| crystal | space group | system | theory | remark | magnetic moment per atom [μ_B/atom] | expt. |
|---|---|---|---|---|---|---|
| FeCo<sub>2</sub> | C2/c, no. 15 | under uniaxial strain of +2.4% in the [010] direction | BLYP | - | 1.85 | - |
| manganese hexafluorozirconate (MnZrF<sub>6</sub>) | R-3, no. 148 | - | HSE06 | - | 0.62 | - |
| CoPdFe<sub>2</sub>Mn<sub>2</sub> | P2/m, no. 10 | - | optPBE-vdW | - | 2.24 | - |
| FeCo2AlC | P4/mmm | - | LDA | - | 0.10 | - |
| PdCo<sub>5</sub> | P-3m1, no. 164 | under an applied pressure of 10 GPa | LDA | - | 1.39 | - |
| AgCo<sub>4</sub>Nb | F-43m, no. 216 | - | PBEsol+SOC | - | 0.51 | - |
| Ni5Cu | P4/mmm | - | HSE06 | - | 0.66 | - |
| D019 Fe3Ga | P63/mmc | +1.6% uniaxial strain along [0001] | PBEsol | - | 1.61 | - |
| MnSi<sub>4</sub> | Im-3m, no. 229 | - | PBEsol | - | 0.20 | - |
| AlTiMg<sub>2</sub> | F222, no. 22 | - | PBEsol | doubtful: it relaxed to a cell whose proportions differ from the given one's by over 8% | 0.06 | - |
| alpha-cobalt | P6<sub>3</sub>/mmc, no. 194 | - | PBEsol+SOC | - | 1.56 | saturation moment per atom = 1.7 μB (bulk) |
| manganese orthovanadate (Mn<sub>3</sub>V<sub>2</sub>O<sub>8</sub>) | P-1, no. 2 | - | PBEsol | - | 1.15 | - |
| VTi2S3Se3 | P3m1 | - | rVV10 | - | 0.09 | - |
| CrAuO<sub>2</sub> | P6<sub>3</sub>/mmc, no. 194 | - | HISS | not the ground state | 0.75 | - |
| CuFe<sub>3</sub> | P6<sub>3</sub>/mmc, no. 194 | - | LDA | - | 1.63 | - |
| NiPtCoMn | Pmmm, no. 47 | ε<sub>biax</sub> = +1.5% in the (001) plane, all other strains zero | PBEsol | - | 1.14 | - |